Calculated properties

| Crystal | Space group | Case | Method | Remark | Result |
|---|---|---|---|---|---|
| Si2CN4 | Aea2 | Rh on Si's site | HSE | - | distance from the Rh atom to its nearest neighbour, N (charge -2) 2.03 Å; displacement of the Rh atom from the lattice site (charge -2) 0.40 Å; distance from the Rh atom to its nearest neighbour, C (charge -4) 1.97 Å; displacement of the Rh atom from the lattice site (charge -4) 1.06 Å |
| Ru(0001) covered by a quarter monolayer of hcp-hollow O in a (2×2) structure | - | band of the rock of CH3 bonded to N (mixed with the antisymmetric deformation of CH3 bonded to N; the highest in wavenumber of 3 such; 4 modes per cell) at the reacting site after the step Hf(NMe2)4 → Hf(NMe2)3* + NMe2*, in-plane cell area of 1.0 nm² | GGA-PBEsol | not checked against measurements; the product may have lower forms | infrared intensity (per cell, field normal to the surface) 4.6 km/mol |
| diamond-cubic Ge | #227 | nitrogen–vacancy pair ($\mathrm{v_{Ge}}$–$\mathrm{N_{Ge}}$), minimum-energy configuration at every charge state | DD-r2SCAN | the spin is unsure | relaxation volume (charge -1, Fermi level at the valence band top) -32.9 Å³; relaxation volume (charge -1, Fermi level at the conduction band bottom) -40.7 Å³; slope of the formation energy with tensile biaxial strain in the (001) plane (charge -1, Fermi level at the valence band top) 197 meV/%; slope of the formation energy with tensile strain under uniaxial stress along [110] (charge -1, Fermi level at the valence band top, minimum over orientations) 30 meV/%; slope of the formation energy with tensile strain under uniaxial stress along [110] (charge -1, Fermi level at the valence band top, maximum over orientations) 163 meV/% |
| amorphous In-Ga-Zn oxide (In:Ga:Zn = 2:3:1) | - | O atom (neighbours Ga at 1.95 Å (which has 5 O), In at 2.18 Å (6 O), In at 2.18 Å (6 O), In at 2.32 Å (5 O)), defect-free, quenched sample 4 | LAK ΔSCF on r2SCAN geometries | not checked against measurements; a learned potential made the glass | core-level O 1s binding-energy shift (relative to its element's mean in the defect-free film) -0.54 eV |